Calculated properties

1. orthorhombic MgSiN2 (Pna21), Sn substituting for Si, 1 in 8: HISS theoretical widest gap near the Fermi level 5.753 eV, theoretical gap between filled and empty levels 5.753 eV [measured: undoped MgSiN2 (Pna21): band gap = 5.6 eV (X-ray emission and absorption)]
2. Ta₅Nb₃ (P4/mmm), (110) surface, 11.6 Å film: PBEsol density of states within about 0.2 eV of the Fermi level 1.280 states/eV per atom
3. RuRhAl₁₂ (Amm2), Rh(Al)⁰ (next to 10 Al and 1 Ru), 28-atom cell: r2SCAN mean outward shift of the defect site's first shell of neighbours -0.093 Å, largest shift of a host atom 0.297 Å
4. ScIn₄GaN₆ (P3), Vac(In)⁰ (site 1 of 2), 36-atom cell: r2SCAN net spin moment of the cell 3 μB, largest spin moment on one atom 0.714 μB
5. LiNbO3-type LiUO₃, Na(Li), 1 in 8: vdW-DF2 (remark: doubtful: it includes the strain energy of another functional's geometry) substitution energy 0.66 eV
6. Ti₃Sb (I4/mmm): PBEsol density of states within about 0.4 eV of the Fermi level 1.284 states/eV per atom, spin polarisation near the Fermi level 2.59 %, largest spin moment on one atom 0.361 μB
7. Bi2S2Se, neutral Bi-on-S antisite in a sheet, 35-atom cell: PBEsol net spin moment of the cell 0.994 μB, largest spin moment on one atom 0.238 μB
8. NbWMo4 (Cmm2), (100) surface, 7.9 Å film: PET-MAD-S 1.6 (machine-learned potential) surface energy 3.40 J/m²
9. SrCa₂Au (P4mm), (110) surface, 10.6 Å film: vdW-DF3-opt2 density of states within about 0.2 eV of the Fermi level 0.931 states/eV per atom
10. rhombohedral Bi2Se3 (R-3m), Ni substituting for Bi, 1 in 14: r²SCAN+rVV10 lattice constant a 4.100 Å, lattice constant c 29.00 Å, mean distance from the doped site to its 6 nearest neighbours 2.638 Å, change in volume per atom -3.072 %
11. ScNb₂Si₂ (P4/mbm), (100) surface, 10.3 Å film: HSE06 work function 3.80 eV
12. NbFe₂ (Fd3̄m), Mo(Fe), 1 in 16: HSE06 density of states within about 0.4 eV of the Fermi level 0.600 states/eV per atom, spin polarisation near the Fermi level 40.53 %, net spin moment of the cell 37.12 μB, largest spin moment on one atom 2.903 μB
13. Sc2Ru3Co (R-3m), Ni substituting for Co, 1 in 4: PBEsol density of states within about 0.4 eV of the Fermi level 1.031 states/eV per atom, net spin moment of the cell 0.000 μB, largest spin moment on one atom 0.000 μB
14. WTe2, Bi substituting for Te in a sheet, 1 in 24: revTPSS work function 4.84 eV
15. Hf₂TaSSe₅ (P3m1), Vac(Se)⁰ (site 5 of 5), 36-atom cell: r²SCAN+D3(BJ) mean outward shift of the defect site's first shell of neighbours -0.017 Å, largest shift of a host atom 0.031 Å
16. MgPd₄Sn₂ (R3̄m), Ni(Pd) (5-fold site), 1 in 16: PET-OMat-S (machine-learned potential) substitution energy 0.87 eV
17. Sn₃Ge₃Si₂ (Pm), Al(Sn) (next to 3 Ge and 1 Sn), 1 in 12: PBEsol substitution energy 0.14 eV
18. SnSi4C (Imm2), neutral Sn vacancy, 30-atom cell: LDA density of states within about 0.4 eV of the Fermi level 0.185 states/eV per atom
19. InAl₃N₃P (Pm), Sb(P), 1 in 4: HSEsol (remark: doubtful: the k-points may have missed a band edge, or a crossing of bands) theoretical gap between filled and empty levels 0.120 eV
20. Sc₄SiS₃ (I4/mmm), Te(S) (site 1 of 2), 1 in 12: LDA density of states within about 0.4 eV of the Fermi level 0.395 states/eV per atom
21. In₄AsSb₃ (I4̄2m), In(Sb)⁰ (site 2 of 2), 32-atom cell, from the pure elements: AM05 (remark: doubtful: it includes the strain energy of another functional's geometry) defect formation energy 1.00 eV
22. HfPt4S4Se6 (C2/m), neutral Se vacancy (site 3 of 3), 30-atom cell, from the pure elements: rVV10 defect formation energy 1.83 eV
23. MgGa₂SnAs₄ (I4̄2m): HSE06 lattice constant a 5.846 Å, lattice constant c 11.76 Å, density 4.810 g/cm³, mean distance to the nearest neighbour 2.511 Å, mean distance from Ga to its 4 nearest neighbours 2.484 Å
24. Nb₆AlSn (Pm3̄): OFR2 volume 17.7 Å³ per atom
25. Co₃CuNi (Cm): HSE12s volume 12.7 Å³ per atom
26. Pb₄SnSSe₄ (I4/m): PET-OMat-S (machine-learned potential) bulk modulus 46 GPa
27. Pd₃Te (I4̄): HSE03 density of states within about 0.4 eV of the Fermi level 0.317 states/eV per atom
28. TiCr2, (10-10) film, about 8 Å thick: LDA theoretical band gap 0.00 eV
29. In₂Al₂N₃P (Pm), Pᵢ⁰, 32-atom cell, from the pure elements: PBEsol defect formation energy 2.03 eV
30. BaTa2Se6 (C2/m): HSE06 density 5.824 g/cm³, mean distance to the nearest neighbour 2.531 Å, lattice constant a 12.44 Å, lattice constant b 4.934 Å, lattice constant c 9.803 Å, β of the conventional cell 112.8 °
31. Sc3Ga2N5 (Immm): MACE-MPA-0 (machine-learned potential) energy of formation -1.13 eV per atom
32. YbBr₂ (Pbcn), (010) surface, 8.1 Å film: HSE06 theoretical band gap 3.05 eV